formula & space group & case & theory & result & measured \\
\hline
GaIBr2Cl2 & P2/c & - & rev-vdW-DF2 & magnetization M 0.00 μB per atom & - \\
TlAgTiTe$_3$ & P2$_1$/m & - & r²SCAN & theoretical density 7.12 g/cm^3; decomposition energy ΔE$_d$ (compound minus competing phases) 5 meV/atom; crystal binding energy relative to isolated atoms 3.28 eV/atom & - \\
Na$_5$TiNb$_3$O$_{12}$ & P3 & - & GGA-PBEsol & heat of formation -2.49 eV/atom & - \\
Al$_5$Si$_5$C$_6$N$_4$ & P3m1 & - & r²SCAN & theoretical density 3.18 g/cm^3; decomposition energy ΔE$_d$ (compound minus competing phases) 80 meV/atom; crystal binding energy relative to isolated atoms 6.05 eV/atom; total density of states (TDOS) at E$_F$ 0.16 per eV per atom & - \\
Mg$_5$Rh$_8$As$_3$ & Pm-3m & - & PBEsol, Reuss's bound at 300 K & bulk modulus in the Reuss approximation at room temperature calculated with the PBEsol functional 147.9 GPa & - \\
CaTaO$_3$(OH) & Cm & - & r2SCAN+rVV10 & heat of formation -2.83 eV/atom & - \\
Zr$_5$Sn$_3$Si & P6$_3$/mcm & - & a learned potential, quasi-harmonic to first order, on a structure that the potential relaxed and DFT didn't & coefficient of linear thermal expansion parallel to c at room temperature (machine learning force field) 10.2 10⁻⁶/K & - \\
ordered Mg$_{0.8}$Hg$_{0.2}$O & R-3m & temperature: 300 & Boltzmann equation in r2SCAN & lattice thermal conductivity (κ$_{xx}$ + κ$_{yy}$ + κ$_{zz}$)/3 at room temperature (r2SCAN, BTE) 16.09 W/m-K; lowest directional κ$_L$ at room temperature (r2SCAN) 6.76 W/m-K; lattice thermal conductivity anisotropy κ$_{max}$/κ$_{min}$ at room temperature (r2SCAN) 3.1; mean phonon Γ/ω (r2SCAN, 300 K) 1.1 %; relative coherence contribution to the lattice thermal conductivity at room temperature (BTE, r2SCAN) 3 % & - \\
LuCl3 & C2/m & - & r2SCAN+rVV10 & magnetization M 0.00 μB per atom & - \\
hafnium silicon selenide & P4/nmm & - & rev-vdW-DF2 & theoretical density 8.77 g/cm^3; decomposition energy ΔE$_d$ (compound minus competing phases) -77 meV/atom; total density of states (TDOS) at E$_F$ 0.12 per eV per atom & density = 8.65 g/cm³ (tetragonal, X-ray density) \\
Tl$_5$O$_2$ & R3m & - & vdW-DF3-opt2 & theoretical density 10.44 g/cm^3; decomposition energy ΔE$_d$ (compound minus competing phases) 25 meV/atom; total density of states (TDOS) at E$_F$ 0.20 per eV per atom & - \\
LaNi2N2 & I-4m2 & - & r²SCAN & theoretical density 6.52 g/cm^3; decomposition energy ΔE$_d$ (compound minus competing phases) 183 meV/atom; crystal binding energy relative to isolated atoms 5.00 eV/atom; total density of states (TDOS) at E$_F$ 0.59 per eV per atom & - \\